Computed values

At the PET-OMat-S (machine-learned potential) level, a neutral platinum vacancy (next to 7 Cu, 2 Ge and 3 Pt) in Cu5Pt4Ge [P-1] (relative to the pure elements, supercell of 30 atoms) shows an E_f of 1.33 eV. At the r2SCAN+rVV10 level, a neutral titanium vacancy in Rh2MnTi [P4/mmm] (relative to the pure elements, supercell of 32 atoms) (remark: doubtful: it includes the strain energy of another functional's geometry) shows an E_f of 3.72 eV. At the r2SCAN+rVV10+SOC level, a neutral C interstitial in In3Te [R-3m] (28-atom cell, from the pure elements) shows an E_f of 2.84 eV. According to r2SCAN-L, a neutral nickel vacancy in ZnCuNiZr [F-43m] (relative to the pure elements, supercell of 32 atoms) (remark: doubtful: it includes the strain energy of another functional's geometry) has an E_f of 0.86 eV. At the BEEF-vdW level, a neutral platinum antisite on the cobalt site in PtCoMn6 [P4/mmm] (relative to the pure elements, supercell of 32 atoms) (remark: doubtful: it includes the strain energy of another functional's geometry) shows an E_f of -4.21 eV. At the PET-OMat-S (machine-learned potential) level, a neutral silver vacancy in AgPd3Hf2 [P4mm] (relative to the pure elements, supercell of 24 atoms) shows an E_f of 1.51 eV. According to r2SCAN+D3(BJ), a neutral niobium vacancy in Nb2Zr3Ge3 [P6_3/mcm] (relative to the pure elements, supercell of 32 atoms) has an E_f of 2.26 eV. At the HSE06 level, a neutral carbon interstitial defect in Sn2Zr3Sc [P-4m2] (relative to the pure elements, supercell of 24 atoms) (remark: doubtful: it includes the strain energy of another functional's geometry) shows an E_f of -0.98 eV.